DFT results

BaTl2 (space group P63/mmc), (10-10) surface, 9.1 Å film / vdW-DF-C09 / density of states within about 0.2 eV of the Fermi energy: 1.043 states/eV per atom
indium, thin film exposing the (110) face, around 13 Å in thickness / r²SCAN / work function φ: 3.89 eV